Ta2Mo2SeTe7 (Pm) by r²SCAN+rVV10 → D(E) averaged from about 0.4 eV below to about 0.4 eV above EF 0.420 states/eV per atom